{"formula": "rhombohedral molybdenum triboride (MoB3)", "sg": "R-3m", "case": "(0001)-oriented surface, half a plane of Mo termination above 3 B", "xc": "r²SCAN", "surface energy [J/m2]": 3.64}